Calculated properties

Q: What does hybrid DFT (HSE06) give for substitutional manganese on the indium site in zinc-blende InAs (space group F4̄3m)?
A: The distance between Mn and its nearest neighbor As in the 0 charge state is 2.53 Å, the off-center displacement of Mn (charge state 0) is 0.06 Å, the distance between Mn and its nearest neighbor As in the -1 charge state is 2.55 Å and the off-center displacement of Mn (charge state -1) is 0.07 Å.